Zr3C2N in P-3m1, No. 164 by PBEsol (remark: without LO-TO splitting) → top zone-centre optical mode 628 cm⁻¹
MgSnO2 in Ama2, No. 40 by B3LYP → calculated widest DOS gap near the Fermi level E_F 3.579 eV, calculated energy gap between occupied and unoccupied states 3.579 eV